r2SCAN+rVV10 gives CuAlSn2P4 in No. 82 a volume of 21.8 Å³ per atom.

r2SCAN predicts that Sr3Ca4O5(O2)2 in No. 139 has a volume of 14.4 Å³ per atom.

HSE06 gives Ga5Al6SbAs10 in No. 44 a volume of 23.4 Å³ per atom.

r2SCAN+rVV10 gives Co2Se3 in No. 60 a volume of 15.8 Å³ per atom.

r2SCAN gives Sc3Nb2C4 in No. 166 a volume of 13.3 Å³ per atom.

r2SCAN predicts that Fe6GaSb3 in No. 123 has a volume of 16.7 Å³ per atom.

r2SCAN gives Ta4CN3 in No. 194 a volume of 10.8 Å³ per atom.

r2SCAN+rVV10 predicts that Mg4CrO4N in No. 139 has a volume of 9.1 Å³ per atom.